Calculated properties

| Compound | Symmetry | Theory | Formation enthalpy [eV per atom] |
|---|---|---|---|
| ErMnSi | Pnma, #62 | r²SCAN | -0.68 |